Simulation summary

We ran HSE on CaPbC4N4S4 (C2) and found that its calculated direct band gap is 3.918 eV. When Ge2ScSbSe5 (No. 160) is calculated with rVV10 (remark: doubtful: the gap is so narrow that the bands may be crossed or inverted), the calculated direct band gap is 0.195 eV. When LuSr2SbO6 (No. 12) (in the unit cell of Sr2LuBiO6) is calculated with MS0, the calculated direct band gap is 3.733 eV. We ran LC-ωPBE on CdSrBaAs2 (No. 36) and found that its calculated direct band gap is 5.478 eV. We ran r²SCAN on Ti2LaKO6 (No. 12) (+1% axial strain in the [010] direction) and found that its calculated direct band gap is 3.982 eV. We ran DD-RSH-CAM on Al2GaScN4 (No. 6) (-1.5% (100) biaxial strain) and found that its calculated direct band gap is 5.094 eV. When ZnHg3S4 (No. 215) is calculated with HISS, the calculated direct band gap is 1.430 eV. When AlSb (F-43m) (+0.75% biaxial strain in the (110) plane) is calculated with DD-PBE0, the calculated direct band gap is 1.861 eV. Measurements on unstrained AlSb (zincblende, F-43m) find a smallest direct gap of 2.39 eV (0 K). When GaAuTe2 (No. 1) (+1% biaxial strain in (001), no Poisson relaxation) is calculated with rVV10 (remark: doubtful: the gap is so narrow that the bands may be crossed or inverted), the calculated direct band gap is 0.478 eV. When Zn2HgCdSe4 (No. 111) is calculated with DD-r2SCANH, the calculated direct band gap is 1.508 eV. We ran DSH on VLuBa2O6 (No. 225) (in the unit cell of Ba2ScVO6) and found that its calculated direct band gap is 3.816 eV. We ran RS-DDH on AlB2N3 (No. 119) (+1% biaxial strain in (001), no Poisson relaxation) and found that its calculated direct band gap is 5.382 eV.